compound; space group; case; theory; remark; defect formation enthalpy ΔHf [eV]
BaZrGeO5; C2/c, No. 15; neutral H interstitial defect (H_i), 32-atom cell, from the pure elements; DFT (r2SCAN); -; 2.04
CaLa6Te8; I4/mmm, No. 139; neutral Ca self-interstitial (Ca_i), 30-atom cell, from the pure elements; hybrid DFT (HSE06); doubtful: it includes the strain energy of another functional's geometry; -1.17
Nb5Si4; P63/mcm, No. 193; neutral vacancy on the Si sublattice (VSi) (8-fold site), 36-atom cell, Nb-rich; DFT-PBEsol; -; -1.22
Ir3Cu; C2/m, No. 12; neutral antisite Cu on the Ir sublattice (CuIr) (next to 4 Cu and 8 Ir), 36-atom cell, Ir-rich; DFT (r2SCAN); -; 0.11
RhBi2; P-1; neutral O interstitial, 24-atom cell, Bi-rich; MACE-MPA-0 (machine-learned potential); -; -1.05
HgZn2Se2Te; P3m1, No. 156; neutral vacancy on the Te sublattice (VTe), 24-atom cell, from the pure elements; DFT (r2SCAN); -; 1.67
MgPd5Ga; P4/mmm, No. 123; neutral antisite Pd on the Mg sublattice (PdMg), 28-atom cell, from the pure elements; PET-OMat-S (machine-learned potential); -; 1.76
Ba3Nb2TiO9; P-3m1; neutral Ba vacancy (site 1 of 2), 30-atom cell, from the pure elements; r²SCAN+rVV10; doubtful: it includes the strain energy of another functional's geometry; 4.29
ordered Sn0.125Ge0.6875Si0.1875; Pm, No. 6; neutral vacancy on the Si sublattice (VSi) (next to 1 Ge, 1 Si and 2 Sn), 32-atom cell, from the pure elements; BEEF-vdW; doubtful: it includes the strain energy of another functional's geometry; 0.85
Hf2RuAl3; R-3m, No. 166; neutral vacancy on the Al sublattice (VAl), 24-atom cell, from the pure elements; hybrid DFT (HSE06); doubtful: it includes the strain energy of another functional's geometry; 3.05
BaIn2Te4; I422, No. 97; neutral antisite Te on the In sublattice (TeIn), 28-atom cell, from the pure elements; r²SCAN+D3(BJ)-ATM; -; 2.78
ordered Hg0.375Zn0.625S0.875Se0.125; P3m1, No. 156; neutral vacancy on the Hg sublattice (VHg) (site 3 of 3), 48-atom cell, from the pure elements; r²SCAN+D3(BJ)-ATM; doubtful: it includes the strain energy of another functional's geometry; 2.38
CaLaPt2Ni6B2; P6/mmm, No. 191; neutral vacancy on the B sublattice (VB), 36-atom cell, from the pure elements; hybrid DFT (HSE06); doubtful: it includes the strain energy of another functional's geometry; 2.34
WTiSn2S8; C2/m; neutral S interstitial, 24-atom cell, from the pure elements; hybrid DFT (HSE06); doubtful: it includes the strain energy of another functional's geometry; 2.96
W4Cr5; I4/mmm, No. 139; neutral vacancy on the W sublattice (VW), 27-atom cell, Cr-rich; hybrid DFT (HSE06); doubtful: it includes the strain energy of another functional's geometry; 5.71
Y2Se3; C2/m, No. 12; neutral vacancy on the Se sublattice (VSe) (site 1 of 2), 30-atom cell, Y-rich; SCAN+rVV10; doubtful: it includes the strain energy of another functional's geometry; 1.06
TiCo2B4; Immm; neutral B vacancy (3-fold site), 35-atom cell, from the pure elements; hybrid DFT (HSE06); doubtful: it includes the strain energy of another functional's geometry; 2.96
Mg5Y6Bi; Immm, No. 71; neutral vacancy on the Mg sublattice (VMg) (site 2 of 3), 24-atom cell, from the pure elements; DFT-PBEsol; -; 1.77
La2MnPt9; P4/mmm, No. 123; neutral vacancy on the Pt sublattice (VPt) (site 3 of 4), 24-atom cell, from the pure elements; AM05; doubtful: it includes the strain energy of another functional's geometry; 1.22
MgCu2In; P63/mmc; neutral Mg-on-Cu antisite, 32-atom cell, from the pure elements; r²SCAN+SOC; doubtful: it includes the strain energy of another functional's geometry; 0.43
SrBi2O6; P63/mcm, No. 193; neutral vacancy on the Bi sublattice (VBi), 36-atom cell, from the pure elements; MS0; doubtful: it includes the strain energy of another functional's geometry; 8.83
Pd3Au12In; P4/mmm, No. 123; neutral Au self-interstitial (Au_i), 32-atom cell, from the pure elements; DFT (r2SCAN); -; 3.32
AgBO2; C2/m, No. 12; neutral vacancy on the O sublattice (VO) (site 1 of 2), 32-atom cell, from the pure elements; DFT-PBEsol; -; 4.78
WMo2VTe8; Pmm2, No. 25; neutral antisite vanadium on the Te sublattice (site 2 of 4), 24-atom cell, from the pure elements; rVV10; -; 3.04
Ag7Cu2; C2/m, No. 12; neutral antisite Cu on the Ag sublattice (CuAg) (site 2 of 4), 27-atom cell, Cu-rich; DFT (r2SCAN); -; 0.31
CaVB4; P6/mmm, No. 191; neutral vacancy on the Ca sublattice (v_Ca), 24-atom cell, from the pure elements; DFT (LDA); doubtful: it includes the strain energy of another functional's geometry; 1.99
CaLa4Ag5; P4/mmm, No. 123; neutral antisite Ag on the Ca sublattice (AgCa), 40-atom cell, from the pure elements; DFT (r2SCAN); -; 1.05
Hf4ZrSe5Te5; P3m1; neutral Se vacancy (site 3 of 5), 45-atom cell, from the pure elements; PET-OMAD-S (machine-learned potential); doubtful: it includes the strain energy of another functional's geometry; 3.05
TaMoRh3Co3; P-6m2, No. 187; neutral vacancy on the Co sublattice (VCo), 24-atom cell, from the pure elements; DFT-PBEsol; -; 2.15
Ba2SrPd9; C2/m; neutral Ba interstitial, 36-atom cell, from the pure elements; rev-vdW-DF2; doubtful: it includes the strain energy of another functional's geometry; 2.76
Na2LiRhH6; Fm-3m, No. 225; neutral vacancy on the Li sublattice (VLi), 40-atom cell, from the pure elements; DFT-PBEsol; -; 3.20
ordered YIr2Ge0.5Si1.5; P-4m2, No. 115; neutral antisite Ge on the Ir sublattice (GeIr) (site 2 of 3), 30-atom cell, from the pure elements; DFT-PBEsol; -; 2.15